First-principles data

Formula	Symmetry	Case	Functional	Remark	Result
MgIrRuFeC	Pmmm	-	MACE-MPA-0 (machine-learned potential)	not the ground state	E_form -0.08 eV/atom
Hf2FeIr3	Cmmm	-0.75% axial strain in the [001] direction	SevenNet-l3i5 (machine-learned potential)	-	volume 16.1 Å³ per atom
Hf2Nb2WC5	R3m	-	PBEsol	-	E_form -0.65 eV/atom
Ca4HfPtO8	P2/m	-1.5% biaxial strain in the (010) plane	HSE06	-	calculated minimum vertical band gap 3.110 eV; median energy of optical excitations 10.21 eV
MnPdSeS3	Cm	+0.8% uniaxial strain along [010]	rev-vdW-DF2	-	largest local spin magnetic moment μ_spin 2.657 Bohr magnetons; E(ε) − E(0) 0.368 meV atom⁻¹; σ_uniaxial (tensile > 0) 0.900 GPa
ordered Mg2PCl0.5I0.5	R-3m	-	PBEsol	-	electron effective mass 0.31 mₑ
ordered Mg0.6Cd0.2Hg0.2Se0.2Te0.8	Cm	-	PBEsol	-	θD from the mean sound velocity 167.3 K
Sn2SeTe	Cm	+1% uniaxial strain along [100]	B3LYP	-	calculated minimum vertical band gap 1.595 eV